Q: What does HSE12s give for the (001) facet of monoclinic RhTaO4 (P2/c) (10.2 Å thin film)?
A: The conduction band minimum below the vacuum level is 5.0 eV.

Q: What does CHGNet 0.3.0 (machine-learned potential) give for the (11-20) surface of NaCu4S4 (P-3m1) (5.6 Å film)?
A: The surface energy per unit area is 0.2 J/m2.

Q: What does DFT-r2SCAN give for tetragonal FeCo3Ga4 (P4/mmm) (remark: doubtful)?
A: The average DOS within approximately ±0.4 eV of the Fermi level is 0.478 states/eV per atom, the spin polarization P close to the Fermi level is -13.74 % and the maximum local spin moment is 2.654 μ_B.

Q: What does DFT-PBEsol give for a substitutional C impurity at the N site (CN) (site 2 of 4) in rhombohedral In2AlN3 (R3) (1 out of 24)?
A: The substitution energy E_sub is 3.8 eV.